First-principles data

Q: What does HSE06 ΔSCF give for a Zr atom (bonded to 6 O at 1.96 to 2.24 Å; 2.5 Å from the defect's centre; 0.7 Å into the amorphous ZrO2 from the interface) at an O vacancy (charge +2; 0.9 Å into the amorphous Al2O3 from the interface) in a stack of amorphous Al2O3 with an amorphous ZrO2 overlayer (remark: atoms' shifts narrowly missed their lab check; one small model of the interface; includes a wider rearrangement of the stack; atoms move off their sites)?
A: The Zr 3d binding energy shift with respect to the same atom without the defect is -0.09 eV.

Q: What does HSE06 ΔSCF on r2SCAN geometries give for a pair made of Hf-site Ta and an O interstitial (Ta_Hf–O_i) in HZO (HfZrO4) [No. 7] (polar orthorhombic phase, Hf and Zr in alternate (001) planes, charge +1, on the O site with 2 Zr at 2.04 to 2.16 Å and 1 Hf at 2.13 Å, atom: Zr with 8 O at 2.09 to 2.34 Å, 2.1 Å from the defect) (remark: such values missed their lab check, which had only other elements)?
A: The Zr 3d binding energy shift with respect to the pristine bulk is 0.13 eV.